r2SCAN run on YbAgRuSi2 (space group F222) finished: mean distance from Ru to its 4 nearest neighbours = 2.461 Å, mean distance from Ag to its 4 nearest neighbours = 2.461 Å